DFT results

Formula	Space group	Method	Remark	Highest-frequency Γ mode without LO–TO splitting [1/cm]
InGaAs2	P3m1	PBE	without LO-TO splitting	244